We ran r²SCAN+U on MoO3Y(121) surface in Pnma, orthorhombic and found that its adsorption energy of H on an anion is -0.53 eV.